Task: estimate the hybrid DFT (HSE06) result for Te substituting for Sc in wolframite-type ScTaO4 (P2/c) (1 in 8).
Answer: unit cell dimension a 4.864 Å, lattice parameter b 5.700 Å, unit cell dimension c 5.133 Å, ⟨dNN⟩ (dopant site, 6-fold coordination) 2.292 Å and relative change in mean atomic volume 2.009 %

Q: What does DFT (r2SCAN) give for Ti2Mn2VFeAl2 (P-4m2) (remark: doubtful)?
A: The D(E) averaged from about 0.4 eV below to about 0.4 eV above EF is 0.838 states/eV per atom, the spin polarization near the Fermi level is -27.81 % and the maximum site-projected spin moment is 3.170 Bohr magnetons.

Task: estimate the r2SCAN+SOC result for the (111) facet of cubic intermetallic Ti3In (#221) (7.1 Å thick film).
Answer: work function φ 4.28 eV

Task: estimate the hybrid DFT (HSE06) result for In substituting for Ag in AgAlO2 (Pna21) (1 in 8).
Answer: substitution energy -0.36 eV

Task: estimate the DFT-PBEsol result for triclinic Mg4Zr3TiO12 (magnesium zirconium titanium oxide) (#2).
Answer: E_form -3.06 eV atom⁻¹

Q: What does PET-OMat-S (machine-learned potential) give for orthorhombic La3FeC3 (lanthanum iron carbide) (#63)?
A: The min. optical phonon freq. at Γ (imag. as negative) is 78.79 1/cm.

Task: estimate the SCAN result for cubic V3Te (vanadium telluride) (#223).
Answer: D(E) averaged from about 0.4 eV below to about 0.4 eV above EF 0.618 states/eV per atom

Q: What does DFT-PBEsol give for a neutral cobalt vacancy defect (6-fold site) in rhombohedral intermetallic FeCo2 (#160) (cell size N_atoms = 24)?
A: The average outward movement of the atoms coordinating the defect site is -0.517 Å and the maximum host-atom displacement is 0.904 Å.

Task: estimate the HISS result for Sr2TiPtO6 (I4/m).
Answer: calculated minimum direct energy gap 3.524 eV

Task: estimate the SOGGA result for the (001) surface of RbSrCl3 (Pnma) (7.6 Å film).
Answer: ionization potential (IP) 6.56 eV

Q: What does r2SCAN+D3(BJ) give for Y3PSe2 (P-3m1)?
A: The volume per atom is 23.2 Å^3/atom.

Task: estimate the DFT (r2SCAN) result for monoclinic As2 In3 P1 (#4).
Answer: unit cell dimension a 4.265 Å, lattice parameter b 7.001 Å and unit cell dimension c 11.28 Å